First-principles data

We ran a collision-limit estimate on r2SCAN-D4//PBE0-D3(BJ) on the gas-phase reaction In(SiCl3)Cl2 → InCl2 + SiCl3 (remark: not checked against measurements) and found that its log10 of an upper bound on the high-pressure rate constant in s⁻¹ (200 °C) is -5.6, its log10 of an upper bound on the high-pressure rate constant in s⁻¹ (300 °C) is -1.3 and its log10 of an upper bound on the high-pressure rate constant in s⁻¹ (400 °C) is 1.7.
When the gas-phase reaction SbCl2I → SbCl2 + I is calculated with a collision-limit estimate on ωB97M(2)//PBE0-D3(BJ) (remark: not checked against measurements), the log10 of an upper bound on the high-pressure rate constant in s⁻¹ (200 °C) is -6.9, the log10 of an upper bound on the high-pressure rate constant in s⁻¹ (300 °C) is -2.9 and the log10 of an upper bound on the high-pressure rate constant in s⁻¹ (400 °C) is 0.0.
When the gas-phase reaction Nb(iPr)Cl4 → NbCl4 + iPr is calculated with a collision-limit estimate on ωB97M-V//PBE0-D3(BJ) (remark: not checked against measurements), the log10 of an upper bound on the high-pressure rate constant in s⁻¹ (200 °C) is 5.2, the log10 of an upper bound on the high-pressure rate constant in s⁻¹ (300 °C) is 7.7 and the log10 of an upper bound on the high-pressure rate constant in s⁻¹ (400 °C) is 9.4.
When the gas-phase reaction SnMe3(nPr) → SnMe3 + nPr is calculated with a collision-limit estimate on r2SCAN-D4//PBE0-D3(BJ) (remark: not checked against measurements), the log10 of an upper bound on the high-pressure rate constant in s⁻¹ (200 °C) is -7.7, the log10 of an upper bound on the high-pressure rate constant in s⁻¹ (300 °C) is -2.9 and the log10 of an upper bound on the high-pressure rate constant in s⁻¹ (400 °C) is 0.5.
We ran a collision-limit estimate on PBE0-D3(BJ) on the gas-phase reaction SeH(OiPr) → SeH + OiPr (remark: not checked against measurements) and found that its log10 of an upper bound on the high-pressure rate constant in s⁻¹ (200 °C) is -5.3, its log10 of an upper bound on the high-pressure rate constant in s⁻¹ (300 °C) is -1.3 and its log10 of an upper bound on the high-pressure rate constant in s⁻¹ (400 °C) is 1.5.
We ran a collision-limit estimate on CCSD(T)//PBE0-D3(BJ) on the gas-phase reaction Ag(iPr-amd) → Ag + iPr-amd (iPr-amd: N,N'-diisopropylacetamidinato) (remark: not checked against measurements) and found that its log10 of an upper bound on the high-pressure rate constant in s⁻¹ (200 °C) is -6.0, its log10 of an upper bound on the high-pressure rate constant in s⁻¹ (300 °C) is -2.0 and its log10 of an upper bound on the high-pressure rate constant in s⁻¹ (400 °C) is 0.8.
When the gas-phase reaction Sc(Me-amd)3 → Sc(Me-amd)2 + Me-amd (Me-amd: N,N'-dimethylacetamidinato) is calculated with a collision-limit estimate on ωB97M(2)//PBE0-D3(BJ) (remark: not checked against measurements), the log10 of an upper bound on the high-pressure rate constant in s⁻¹ (200 °C) is -30.8, the log10 of an upper bound on the high-pressure rate constant in s⁻¹ (300 °C) is -21.8 and the log10 of an upper bound on the high-pressure rate constant in s⁻¹ (400 °C) is -15.5.
We ran a collision-limit estimate on ωB97M-V//PBE0-D3(BJ) on the gas-phase reaction [AlMe2Cl]2 → 2 AlMe2Cl (remark: not checked against measurements) and found that its log10 of an upper bound on the high-pressure rate constant in s⁻¹ (200 °C) is 5.2, its log10 of an upper bound on the high-pressure rate constant in s⁻¹ (300 °C) is 7.5 and its log10 of an upper bound on the high-pressure rate constant in s⁻¹ (400 °C) is 9.2.
When the gas-phase reaction GaCl3(OMe2) → GaCl3 + Me2O is calculated with a collision-limit estimate on CCSD(T)//PBE0-D3(BJ) (remark: not checked against measurements), the log10 of an upper bound on the high-pressure rate constant in s⁻¹ (200 °C) is 6.1, the log10 of an upper bound on the high-pressure rate constant in s⁻¹ (300 °C) is 8.1 and the log10 of an upper bound on the high-pressure rate constant in s⁻¹ (400 °C) is 9.5.
When the gas-phase reaction Zr(tBu)4 → Zr(tBu)3 + tBu is calculated with a collision-limit estimate on r2SCAN-D4//PBE0-D3(BJ) (remark: not checked against measurements), the log10 of an upper bound on the high-pressure rate constant in s⁻¹ (200 °C) is -2.7, the log10 of an upper bound on the high-pressure rate constant in s⁻¹ (300 °C) is 1.5 and the log10 of an upper bound on the high-pressure rate constant in s⁻¹ (400 °C) is 4.5.
When the gas-phase reaction W(NtBu)2(OEt)2 → W(NtBu)2(OEt) + OEt is calculated with a collision-limit estimate on PBE0-D3(BJ) (remark: not checked against measurements), the log10 of an upper bound on the high-pressure rate constant in s⁻¹ (200 °C) is -23.5, the log10 of an upper bound on the high-pressure rate constant in s⁻¹ (300 °C) is -15.6 and the log10 of an upper bound on the high-pressure rate constant in s⁻¹ (400 °C) is -10.0.
We ran a collision-limit estimate on r2SCAN-D4//PBE0-D3(BJ) on the gas-phase reaction ZrF(NMe2)3 → ZrF(NMe2)2 + NMe2 (remark: not checked against measurements) and found that its log10 of an upper bound on the high-pressure rate constant in s⁻¹ (200 °C) is -18.0, its log10 of an upper bound on the high-pressure rate constant in s⁻¹ (300 °C) is -11.4 and its log10 of an upper bound on the high-pressure rate constant in s⁻¹ (400 °C) is -6.8.
We ran a collision-limit estimate on ωB97M(2)//PBE0-D3(BJ) on the gas-phase reaction La(OSiMe3)3 → La(OSiMe3)2 + OSiMe3 (remark: not checked against measurements) and found that its log10 of an upper bound on the high-pressure rate constant in s⁻¹ (200 °C) is -37.8, its log10 of an upper bound on the high-pressure rate constant in s⁻¹ (300 °C) is -27.7 and its log10 of an upper bound on the high-pressure rate constant in s⁻¹ (400 °C) is -20.5.
We ran a collision-limit estimate on r2SCAN-D4//PBE0-D3(BJ) on the gas-phase reaction SnMe3Cl → SnMe3 + Cl (remark: not checked against measurements) and found that its log10 of an upper bound on the high-pressure rate constant in s⁻¹ (200 °C) is -28.5, its log10 of an upper bound on the high-pressure rate constant in s⁻¹ (300 °C) is -20.6 and its log10 of an upper bound on the high-pressure rate constant in s⁻¹ (400 °C) is -15.0.
We ran a collision-limit estimate on ωB97M(2)//PBE0-D3(BJ) on the gas-phase reaction PMe2(NEtMe) → PMe2 + NEtMe (remark: not checked against measurements) and found that its log10 of an upper bound on the high-pressure rate constant in s⁻¹ (200 °C) is -12.8, its log10 of an upper bound on the high-pressure rate constant in s⁻¹ (300 °C) is -7.1 and its log10 of an upper bound on the high-pressure rate constant in s⁻¹ (400 °C) is -3.1.
We ran a collision-limit estimate on ωB97M-V//PBE0-D3(BJ) on the gas-phase reaction [GaBr]2 → 2 GaBr (remark: not checked against measurements) and found that its log10 of an upper bound on the high-pressure rate constant in s⁻¹ (200 °C) is 9.6, its log10 of an upper bound on the high-pressure rate constant in s⁻¹ (300 °C) is 10.7 and its log10 of an upper bound on the high-pressure rate constant in s⁻¹ (400 °C) is 11.6.
When the gas-phase reaction Ti(OtBu)4 → Ti(OtBu)3 + OtBu is calculated with a collision-limit estimate on ωB97M-V//PBE0-D3(BJ) (remark: not checked against measurements), the log10 of an upper bound on the high-pressure rate constant in s⁻¹ (200 °C) is -21.7, the log10 of an upper bound on the high-pressure rate constant in s⁻¹ (300 °C) is -14.0 and the log10 of an upper bound on the high-pressure rate constant in s⁻¹ (400 °C) is -8.5.
When the gas-phase reaction SiH2Cl2 → SiHCl2 + H is calculated with a collision-limit estimate on ωB97M-V//PBE0-D3(BJ) (remark: not checked against measurements), the log10 of an upper bound on the high-pressure rate constant in s⁻¹ (200 °C) is -25.4, the log10 of an upper bound on the high-pressure rate constant in s⁻¹ (300 °C) is -18.0 and the log10 of an upper bound on the high-pressure rate constant in s⁻¹ (400 °C) is -12.7.
We ran a collision-limit estimate on ωB97M-V//PBE0-D3(BJ) on the gas-phase reaction Si(NEt2)4 → Si(NEt2)3 + NEt2 (remark: not checked against measurements) and found that its log10 of an upper bound on the high-pressure rate constant in s⁻¹ (200 °C) is -24.0, its log10 of an upper bound on the high-pressure rate constant in s⁻¹ (300 °C) is -16.1 and its log10 of an upper bound on the high-pressure rate constant in s⁻¹ (400 °C) is -10.5.
When the gas-phase reaction ZnCl(OEt) → ZnCl + OEt is calculated with a collision-limit estimate on ωB97M-V//PBE0-D3(BJ) (remark: not checked against measurements; unsure, as CCSD(T) disagrees), the log10 of an upper bound on the high-pressure rate constant in s⁻¹ (200 °C) is -18.9, the log10 of an upper bound on the high-pressure rate constant in s⁻¹ (300 °C) is -12.4 and the log10 of an upper bound on the high-pressure rate constant in s⁻¹ (400 °C) is -7.8.
We ran a collision-limit estimate on ωB97M(2)//PBE0-D3(BJ) on the gas-phase reaction Mg(acac)2(NCMe) → Mg(acac)2 + MeCN (NCMe: acetonitrile, acac: acetylacetonato) (remark: not checked against measurements) and found that its log10 of an upper bound on the high-pressure rate constant in s⁻¹ (200 °C) is 12.9.
When the gas-phase reaction As(SiMe3)Cl2 → AsCl2 + SiMe3 is calculated with a collision-limit estimate on CCSD(T)//PBE0-D3(BJ) (remark: not checked against measurements), the log10 of an upper bound on the high-pressure rate constant in s⁻¹ (200 °C) is -10.5, the log10 of an upper bound on the high-pressure rate constant in s⁻¹ (300 °C) is -5.3 and the log10 of an upper bound on the high-pressure rate constant in s⁻¹ (400 °C) is -1.7.
When the gas-phase reaction Ti(C5Me5)(OiPr)3 → Ti(C5Me5)(OiPr)2 + OiPr is calculated with a collision-limit estimate on ωB97M(2)//PBE0-D3(BJ) (remark: not checked against measurements), the log10 of an upper bound on the high-pressure rate constant in s⁻¹ (200 °C) is -21.7, the log10 of an upper bound on the high-pressure rate constant in s⁻¹ (300 °C) is -14.2 and the log10 of an upper bound on the high-pressure rate constant in s⁻¹ (400 °C) is -9.0.
When the gas-phase reaction BiH2Br → BiH2 + Br is calculated with a collision-limit estimate on r2SCAN-D4//PBE0-D3(BJ) (remark: not checked against measurements), the log10 of an upper bound on the high-pressure rate constant in s⁻¹ (200 °C) is -12.0, the log10 of an upper bound on the high-pressure rate constant in s⁻¹ (300 °C) is -7.1 and the log10 of an upper bound on the high-pressure rate constant in s⁻¹ (400 °C) is -3.8.